hydroxylated α-Al2O3(0001), with 15.3 bridging OH per nm², O atom (in a molecule with no bond to the surface; bonded to C; accepting 2 H bonds from O) of intact adsorbed 2,2,6,6-tetramethyl-3,5-heptanedione (enol), coverage 0.73 per nm² | PBEsol ΔSCF on r²SCAN+rVV10 geometries (remark: its lab check passed, but had no case like this) | O 1s binding energy (referenced to the vacuum level of the adsorbate-free surface, calibrated to one measured line): 536.55 eV | O 1s chemical shift referenced to the substrate's own O 1s line: 2.21 eV
hydroxylated monoclinic HfO₂ (-111) facet with 2.3 terminal OH and 2.3 μ-OH groups per nm², surface O atom (bonded to 2 Hf, and to Zn of the adsorbate; 0.6 Å below the adsorbate-free surface's top heavy atom) beside the adsorbed product of the step O-H* + O-ZnEt* → (O)2Zn* + C2H6 (earlier: ZnEt2 binds at O-H and loses Et as C2H6), coverage = 0.76/nm2 | HSE06 ΔSCF on r²SCAN+rVV10 geometries (remark: its lab check passed, but had no case like this; the product may have lower forms) | O 1s binding energy (referenced to the vacuum level of the adsorbate-free surface, calibrated to one measured line): 535.66 eV | O 1s chemical shift referenced to the substrate's own O 1s line: 0.46 eV